Simulation summary

interstitial hydrogen near the interface between amorphous HfO$_{2}$ and monolayer WS$_{2}$ (ML WS$_{2}$, d = 0.4 Å from interface 1, coordinated by 1 O for q = +1 and by 1 Hf for q = -1) was studied in HSE06+D3(BJ) (remark: one site in one model; one charge is only metastable; its depth differs with its charge; this method missed its lab check), where its transition level above valence band of monolayer WS2 (+1/-1) equals 2.30 eV, its transition level below conduction band of monolayer WS2 (+1/-1) equals -0.23 eV, its transition level above valence band of amorphous HfO2 (+1/-1) equals 3.56 eV and its transition level below conduction band of amorphous HfO2 (+1/-1) equals 2.00 eV.
Within r2SCAN meta-GGA, cadmium diffusing by the vacancy mechanism in TiAl$_{3}$ (titanium trialuminide) [I4/mmm] (substitutional on the Al site, paired with an Al vacancy, chemical potentials limited by the elemental phases or spontaneous vacancy formation, competing compounds neglected) (remark: this method missed its lab check; an upper bound; diffusion in real samples may be far faster) is found to have an activation energy of diffusion with equilibrium vacancies (Ti-rich) of 2.80 eV and an activation energy of diffusion with equilibrium vacancies (Al-rich) of 3.38 eV.
A pair made of an yttrium-on-germanium substitution and a silicon-on-germanium substitution in α-quartz germanium dioxide [P3$_{1}$21] (charge -1, C1 symmetry, local vibrational mode: the 7th highest of 7, in a phonon gap) was studied in r2SCAN meta-GGA (remark: the structure may be metastable in r2SCAN), where its share of the mode's kinetic energy (on a nearby Y) equals 0.03 and its share of the mode's kinetic energy (on a nearby Ge, the lower in share of 2 such) equals 0.03.
Within RPBE//rev-vdW-DF2, the reaction RuF5* + AlCl2* → RuF4* + AlCl2F* on the Al/Ru-terminated RuAl(110) surface (remark: this method puts whole depositions too far uphill) is found to have a reaction energy (each species adsorbed separately) of -1.59 eV.